First-principles data

With r2SCAN+rVV10, we obtain for the reaction [C5H9O2]* + MoO2Cl2 → Cl* + [C5H9O2]MoO2Cl* at a full inhibitor layer of pivalic acid (bound by tBuCOOH → C5H9O2* + ½ H2; 3.9 per nm²), less one molecule per cell, on clean TiN(100) (slab cell with a surface area of 1.78 nm²) (remark: not checked against measurements; other bonds change too) a reaction energy (from the separated reactants to the adsorbed products) of 0.50 eV. With DFT-HSE06, we obtain for substitutional chromium on the silicon site in low quartz (SiO2) (charge 0, spin 1, about C2 symmetry, nucleus: O with 2 Si at 1.61 Å, 4.04 Å from the atom with the most spin, mean of 2 alike) a principal ¹⁷O hyperfine value (smallest in size) of -0.35 MHz, a principal ¹⁷O hyperfine value (middle in size) of -0.43 MHz, a principal ¹⁷O hyperfine value (largest in size) of -1.05 MHz and a core-polarization part of the isotropic ¹⁷O hyperfine coupling of 0.02 MHz. Calculations on a neutral missing carbon atom in W2C (P-31m, #162) (most stable C vacancy, C chemical potential set to that of the pure element) with DFT-r2SCAN (remark: not checked against measurements) yield a defect formation energy of 0.1 eV. Calculations on the reaction SiCl2N(CH3)2* → SiClN(CH3)2* + Cl* on Si-terminated PtSi(011) (axes b < a < c) with harmonic transition-state theory on RPBE//rev-vdW-DF2 yield a log10 of the forward rate constant in s⁻¹ (200 °C) of 6.0, a log10 of the forward rate constant in s⁻¹ (300 °C) of 7.3, a log10 of the forward rate constant in s⁻¹ (400 °C) of 8.2 and a log10 of the backward rate constant in s⁻¹ (300 °C, per site at unit coverages) of 3.1. Calculations on the dissociative attachment process e + CoClBr2 → Br + CoClBr⁻ in the gas phase with ωB97M-V//ωB97X-D3(BJ) (remark: not checked against measurements; unsure, as CCSD(T) disagrees) yield a thermochemical threshold energy at 0 K of -1.60 eV. Calculations on a C atom (in C5H7O2; bonded to 3 H and C; one of 2 alike) of reacted acetylacetone (enol) (split into C5H7O2 (on Hf) and H (on O)) on hydroxylated monoclinic HfO2(-111) surface (2.3 terminal OH/nm², 2.3 bridging OH/nm²) (coverage 0.76 × 10¹⁴ cm⁻²) with r2SCAN on r2SCAN+rVV10 geometries (remark: other products may be lower) yield a Bader charge of C (ground state) of -0.04 e, a Bader charge of C (with the core hole, counting its charge) of -1.13 e, an adsorbate's gain of Bader electrons with the core hole (which overstates the charge transfer) of 0.12 and a range of the initial-state C 1s shifts over the like atoms (highest less lowest) of 0.13 eV. Calculations on gaseous Zr(N(CH3)2)3Cp (partial pressure 10 Pa in 100 Pa of N2) with unimolecular rate theory on ωB97M-V//PBE0-D3(BJ) (remark: this method missed its lab check on main-group rates) yield a log10 of the total one-step unimolecular decomposition rate in s⁻¹ (100 °C) of -9.5, a log10 of the total one-step unimolecular decomposition rate in s⁻¹ (200 °C) of -3.5, a log10 of the total one-step unimolecular decomposition rate in s⁻¹ (300 °C) of 0.3, a log10 of the total one-step unimolecular decomposition rate in s⁻¹ (400 °C) of 2.1 and a temperature at which the total one-step unimolecular decomposition rate reaches 0.01 s⁻¹ of 235 °C. With DFT-r2SCAN, we obtain for the nearest metal to an H on metal at an O vacancy holding one H (charge +1) in low-density non-crystalline InGaZnO4 (mass density 5.53 g/cm³) (remark: such values missed their lab check; a learned potential made the glass; some sites include a lasting rearrangement of the glass) a size of the quadrupole coupling C_Q of ⁷¹Ga (highest of 14 sites where that is Ga) of 30.2 MHz, a scatter (1σ) of the size of the quadrupole coupling C_Q of ⁷¹Ga (over 14 sites where that is Ga) of 6.6 MHz, a size of the quadrupole coupling C_Q of ⁷¹Ga (mean over the 11 sites where it's bonded to 3 O and 1 H) of 17.5 MHz and a size of the quadrupole coupling C_Q of ⁷¹Ga (mean over the 3 sites where it's bonded to 4 O and 1 H) of 17.4 MHz. Calculations on the O vacancy in TaC(001)/m-HfO2(001)/TaC(001) (in m-HfO2, 4.7 Å from the outermost atomic plane of the electrode at interface 2, coordinated by 3 Hf, 7.5×10¹³ cm⁻²) with LAK (remark: one site in one model) yield a number of Bader electrons that the electrode gains from the defect of 0.48. Calculations on an O atom (bonded to 1 In, 1 Ga and 1 Zn; 3.52 Å from the defect) at interstitial H (charge -1; as a hydroxyl; nearest metals Ga at 2.5 Å, Zn at 2.7 Å, In at 2.7 Å, Zn at 3.1 Å and In at 3.2 Å) in amorphous In-Ga-Zn oxide (In:Ga:Zn = 4:1:1) with DFT-r2SCAN (remark: such values missed their lab check; a learned potential made the glass; it may ionize in a larger cell; metals trap two of the electrons, and in HSE06 such forms are almost never as stable as charge +1) yield a quadrupole coupling C_Q of ¹⁷O of 3.92 MHz and a field-gradient asymmetry η of 0.57. Calculations on a shorted capacitor of tetragonal (P4mm) BaTiO3 (001) between Ni-ended NiAl(001) electrodes (17 cation planes thick, ending in TiO2, CsCl-type NiAl strained to fit the film, abrupt single-domain model) with LDA on r2SCAN+rVV10 geometries (remark: the same calculation in HSE06 missed its lab check; carriers spilled into the film in r2SCAN+rVV10, so barriers and fields reflect a pinned band edge, not the interface) yield an electron barrier (interface that the polarization points away from) of 0.03 eV, an electron barrier (interface that the polarization points toward) of -0.27 eV, a hole barrier (interface that the polarization points away from) of 1.73 eV and a hole barrier (interface that the polarization points toward) of 2.03 eV. With r2SCAN+rVV10, we obtain for single Cr atom on freestanding graphene with a divacancy reconstructed into three pentagons and three heptagons (transition-state structure for through-plane migration across the sheet) a distance from the sheet's mid-plane of 0.16 Å, a Bader charge of Cr of 1.28 e, a Hirshfeld moment of Cr of 2.03 μB, a net spin moment of 2 μB, a shortest Cr-C distance of 1.82 Å and a deformation energy of the sheet of 6.38 eV. With PBE0-D3(BJ)/SMD//B3LYP-D4, we obtain for the aqueous reaction of HF with Si(NH2)2(OH)–NH2 (a molecular model of silicon nitride) to cleave the Si–N linkage (3 additional explicit water molecules, 1 M etchant, associative pathway, not the lowest path found) (remark: this method missed its lab check; ωB97M-V's Si-N barriers are far below those from measured etch rates) a Gibbs energy barrier at 25 °C (largest rise from the reactants or any minimum reached first) of 29.9 kJ/mol. With DFT-r2SCAN, we obtain for a suspended (001)-oriented film, 0.62 nm in thickness, of Ru2Si (Pnma, #62) (10 atomic layers, Si termination top and bottom, bulk-truncated d12(Si–Ru) = 0.24 Å) (remark: not checked against measurements) an excess energy over the bulk crystal (0 K, surplus atoms referred to diamond Si) of 0.501 eV/atom and an excess energy per nominal surface area (0 K, surplus atoms referred to diamond Si) of 1.90 J/m². Calculations on substitutional boron on the silicon site in 3C-SiC (F-43m, #216) (lowest-energy configuration for each charge state) with DFT-r2SCAN (remark: not checked against measurements) yield a relaxation volume (charge 0) of -4.4 Å³, a slope of the formation energy with tensile biaxial strain in the (001) plane (charge 0) of 83 meV/%, a slope of the formation energy with tensile strain under uniaxial stress along [110] (charge 0, minimum over orientations) of 27 meV/% and a slope of the formation energy with tensile strain under uniaxial stress along [110] (charge 0, maximum over orientations) of 61 meV/%. With r2SCAN+rVV10 on rescaled r2SCAN geometries, we obtain for the bound vacancy–oxygen pair in Ta (Im-3m, #229) (equilibrated vacancies, P_O2 = 1 bar, provided no compound phase forms) (remark: not checked against measurements; beyond the dilute limit, so only a formal value) a log10 of the solubility in O atoms per host atom (100 °C) of 22.9, a log10 of the solubility in O atoms per host atom (400 °C) of 11.0 and a log10 of the solubility in O atoms per host atom (800 °C) of 5.5. Calculations on the Hf–Bi pair (neutral atoms, isolated) (lowest-energy spin-unrestricted solution found) with scalar-relativistic r2SCAN yield an expectation value of S² (0.45 Å apart) of 0.75, an expectation value of S² (0.5 Å apart) of 0.75, an expectation value of S² (0.6 Å apart) of 0.76, an expectation value of S² (0.7 Å apart) of 0.75, an expectation value of S² (0.8 Å apart) of 0.75 and an expectation value of S² (0.9 Å apart) of 0.75. With r2SCAN+rVV10, we obtain for atomic N on the (2×1)-reconstructed germanium (100) surface whose dimers each carry one OH and one H, with OH always on the same side of the row (coverage of 0.78 × 10¹⁴ cm⁻²) (remark: not checked against measurements; the gap nearly closes, so it's sensitive to the cell and method; at best metastable, as a reacted form is lower in r2SCAN+rVV10; a bond of the surface opens) an adsorption energy (negative if bound) of -3.48 eV and an adsorption energy (against half a free N2 molecule) of 1.31 eV. Calculations on substitutional boron on the aluminum site in corundum (Al2O3) with DFT-HSE06 (remark: a charge may not be stable; the carriers may be the host's own; the host's gap may be too narrow) yield a transition level above valence band (+3/+2) of 0.22 eV, a transition level below conduction band (+3/+2) of 7.89 eV, a transition level above valence band (+2/+1) of 0.33 eV and a transition level below conduction band (+2/+1) of 7.78 eV. With HISS, we obtain for N on O's site in beta-Ga2O3 (C2/m) (on the O site with 3 Ga neighbours at a mean 1.91 Å, net spin 1 μB at charge +4 and 0 μB at charge +3) (remark: it has rearranged away from the named sites; the same atoms are lower as another defect; one charge is never the lowest (negative U); the spin is unsure; this method missed its lab check) a transition level above valence band (+4/+3) of 1.77 eV and a transition level below conduction band (+4/+3) of 3.62 eV. Calculations on the Se–In pair (neutral atoms, isolated) (lowest electronic state found, relative to the separated-atom limit) with scalar-relativistic Hartree-Fock (remark: not checked against measurements) yield an interaction energy (0.8 Å apart) of 504.6 eV, an interaction energy (0.9 Å apart) of 308.6 eV, an interaction energy (1 Å apart) of 190.4 eV, an interaction energy (1.1 Å apart) of 120.1 eV, an interaction energy (1.2 Å apart) of 77.39 eV and an interaction energy (1.3 Å apart) of 50.60 eV. With DFT-r2SCAN, we obtain for an In atom (neighbours O at 2.11, 2.19, 2.19, 2.26, 2.29 and 2.35 Å; nearest metal Ga at 3.12 Å; 4.2 Å from the defect) at an O vacancy holding one H (charge 0; as H on metal; the missing O was bonded to 1 In and 2 Ga; nearest metals In at 1.7 Å, Ga at 1.8 Å, In at 2.7 Å, Ga at 2.8 Å and Ga at 3.3 Å) in amorphous phase of In-Ga-Zn-O with 1:2:1 cation stoichiometry (remark: a learned potential made the glass; it may ionize in a larger cell; this form is never the stable one in HSE06) a net s spin on the atom (in its PAW sphere) of 0.005 electrons, a net p spin on the atom (in its PAW sphere) of 0.002 electrons and a net d spin on the atom (in its PAW sphere) of 0.000 electrons. Calculations on La-substituted wurtzite Al0.75Sc0.25N (8.33% cation-site substitution) ((0001) film, +3% biaxial strain, one Al32Sc12La4N48 SQS) with r2SCAN+rVV10 yield a mean Born effective charge of Al (perpendicular to c) of 2.65 e, a mean Born effective charge of Al (along c) of 2.80 e, a mean Born effective charge of La (perpendicular to c) of 3.78 e, a mean Born effective charge of La (along c) of 3.84 e, a mean Born effective charge of Sc (perpendicular to c) of 3.02 e and a mean Born effective charge of Sc (along c) of 3.44 e. Calculations on the formation of MoO2(NH2)* and H* from MoO2(NH3)* on the Mo/N-terminated β-Mo2N(001) slab with harmonic transition-state theory on rev-vdW-DF2 (remark: this method missed its lab check on barriers) yield a log10 of the forward rate constant in s⁻¹ (200 °C) of -0.3, a log10 of the forward rate constant in s⁻¹ (300 °C) of 1.8, a log10 of the forward rate constant in s⁻¹ (400 °C) of 3.3 and a log10 of the backward rate constant in s⁻¹ (300 °C, per site at unit coverages) of -1.6.